Calculated properties

crystal	space group	method	remark	result
Gd₃Y₁₃O₂₄	P1	DFT (r2SCAN)	not an altermagnet	current spin polarization along the optimal direction 0.00 %; max. AM spin splitting 0.00 eV; average AM spin splitting 0.000 eV
Au2Sn2O3	I213	r2SCAN+rVV10	-	ΔE_f -0.67 eV atom⁻¹